Simulation summary

At the LAK on r²SCAN geometries level, an O atom (bonded to 2 In and 2 Zn; 3.89 Å from the defect) at interstitial H (charge +1; as a hydroxyl; nearest metals In at 2.6 Å, Zn at 2.6 Å, Ga at 2.7 Å, In at 2.8 Å and Zn at 2.8 Å) in low-density amorphous InGaZnO4 (5.24 g/cm³) (remark: such values missed their lab check; a learned potential made the glass) shows a C_Q(¹⁷O) of -1.72 MHz.